Calculated properties

A surface Co atom (bonded to 9 Co, and to S of the adsorbate; 0.1 Å above the adsorbate-free surface's top heavy atom; one of 3 alike) beside reacted EtSH (split into C2H5S (on Co) and H (on Co)) on clean (0001) surface of cobalt (coverage 1.19 per nm²) was studied in r2SCAN ΔSCF on r2SCAN+rVV10 geometries (remark: its lab check passed, but had no case like this; other products may be lower; about the mean of a spin-split line), where its Co 2p3/2 core-level shift with respect to the substrate line equals -0.09 eV, its initial-state part of BE(Co 2p3/2) − BE(substrate Co 2p3/2) equals -0.15 eV and its final-state contribution to the Co 2p3/2 core-level shift relative to the substrate peak equals 0.06 eV.

A surface Co atom (bonded to 7 Si, and to Al of the adsorbate; 0.6 Å below the adsorbate-free surface's top heavy atom; one of 3 alike) beside reacted AlMe3 (split into CH3Al (on Co and Si) and 2 × CH3 (on Si)) on adsorbate-free (111) surface of CoSi2 with Si/Co/Si as its top three atomic layers (coverage 0.91 per nm²) was studied in PBEsol ΔSCF on r2SCAN+rVV10 geometries (remark: its lab check passed, but had no case like this; other products may be lower), where its Co 2p3/2 core-level shift with respect to the substrate line equals -0.31 eV.